DFT results

hexagonal GaN, N monovacancy next to an O dopant on a N site, charge +1, spin 1/2, about Cs symmetry, nucleus: Ga with 2 N at 1.96 Å and 1 O at 2.10 Å, with the most spin | r2SCAN on HSE06 geometries | ⁶⁹Ga quadrupole coupling constant 47.4 MHz | atomic spin population (Voronoi partitioning) 0.216 electrons